First-principles data

AgAl6CuTi4 (C2/m)
functional: r2SCAN
ΔEf: -0.4 eV/atom

Ca2LiPSe (P4/mmm)
functional: LAK
ΔEf: -1.2 eV/atom

B2CrRe (Amm2)
functional: HSE06
ΔEf: -0.1 eV/atom

CaH5KNa2 (Immm)
functional: r2SCAN
ΔEf: -0.3 eV/atom

ordered PbSnSeS0.5Te0.5 (Pmmm)
functional: PBEsol
ΔEf: -0.4 eV/atom

Pt3W (P4/mmm)
functional: optB88-vdW
ΔEf: -0.2 eV/atom

SrSnAs (Cmcm)
functional: PET-OMat-S (machine-learned potential)
ΔEf: -0.6 eV/atom

Pt8AgAu (P2/m)
functional: r2SCAN
ΔEf: 0.0 eV/atom